Simulation summary

crystal  case  functional  remark  core-level Mo 3d5/2 binding energy (from the Fermi level, calibrated to one measured line) [eV]  core-level Mo 3d5/2 binding-energy shift (relative to the substrate's own line) [eV]
bare Mo(110)  surface Mo atom (bonded to 10 Mo, and to C and Ru of the adsorbate; 0.1 Å above the adsorbate-free surface's top heavy atom) beside intact adsorbed (benzene)(1,3-cyclohexadiene)ruthenium, coverage 0.89 per nm²  PBEsol ΔSCF on r²SCAN+rVV10 geometries  its lab check passed, but had no case like this; partly dissociated, with a bond stretched by over 18%  227.87  -0.03